Simulation summary

Compound & Space group & Case & Functional & Remark & Result \\
\hline
Rb5H4Cl & Immm & - & DFT-r2SCAN & - & wavenumber of the lowest-lying optical phonon at the Brillouin zone centre (negative if imaginary) 30.61 cm-1; ⟨ε$_{∞}$⟩ 2.525; mean long-wavelength refractive index 1.589 \\
cristobalite-type boron phosphate & - & - & DFT-r2SCAN & without LO-TO splitting & highest-frequency Γ mode without LO–TO splitting 1129 cm-1 \\
Ag1 Au1 In2 & P$\bar{3}$m1 & - & rSCAN & - & E$_{f}$ -0.14 eV per atom \\
Cs1 Rb1 S1 & F$\bar{4}$3m & - & DFT-r2SCAN & - & electron effective mass m* 0.36 m_0 \\
Sc2RuIr & Fm-3m & - & PET-OMAD-S (machine-learned potential) & - & Voigt–Reuss–Hill shear modulus 70.74 GPa; aggregate Young's modulus Y (VRH) 184.1 GPa; C11 271.5 GPa; C12 95.34 GPa; C44 61.06 GPa; polycrystalline Poisson's ratio ν (Hill average) 0.301 \\
Ge1 Ir1 V6 & Pm$\bar{3}$ & - & HISS & - & atomic volume 13.0 Å3/atom \\
I2BrF & C2/m & - & rVV10 & - & compression modulus 13 GPa \\
Ru1 Ti2 Zr1 & P4/mmm & - & PET-OMat-S (machine-learned potential) & - & Voigt–Reuss–Hill shear modulus 58.73 GPa; aggregate Young's modulus Y (VRH) 153.2 GPa; C11 242.6 GPa; C12 89.28 GPa; C13 85.55 GPa; C33 182.9 GPa \\
B1 Ga3 P4 & R3m & - & GFN1-xTB (tight binding) & - & Voigt–Reuss–Hill shear modulus 40.12 GPa; aggregate Young's modulus Y (VRH) 103.7 GPa; C11 132.1 GPa; C12 62.64 GPa; C13 46.22 GPa; C33 174.2 GPa \\
half-Heusler sodium zinc antimonide & F$\bar{4}$3m & - & mTASK & - & reciprocal of the direction-averaged inverse hole effective mass 0.120 m_0 \\
Rh1 Y1 Zr2 & P4mm & - & PBEsol+DMFT & - & calculated E$_{g}$ 0.00 eV \\
SrCaBi2O6 & R3 & - & DFT-r2SCAN & - & crystal density 6.986 g cm⁻³; mean NN distance 2.185 Å; cell parameter a 6.027 Å; unit cell dimension c 14.54 Å; average distance between Ca and its 6 nearest neighbours 2.322 Å; average distance between Sr and its 6 nearest neighbours 2.616 Å \\
Hf1 Nb3 S6 Te2 & P3m1 & - & vdW-DF3-opt2 & - & atomic volume 21.6 Å3/atom \\
Ag1 Cl6 Ir1 K2 & P$\bar{3}$m1 & under uniaxial strain of +1% in the [1$\bar{1}$00] direction & DFT (LDA) & - & wavenumber of the lowest-lying optical phonon at the Brillouin zone centre (negative if imaginary) -29.78 cm-1 \\
La6 O2 Pb3 & I4/mmm & - & DFT-r2SCAN & without LO-TO splitting & highest-frequency Γ mode without LO–TO splitting 280 cm-1 \\
Ca1 Cs2 F2 H2 & I4/mmm & under an applied pressure of 4 GPa & optB88-vdW & without LO-TO splitting & highest-frequency Γ mode without LO–TO splitting 1121 cm-1 \\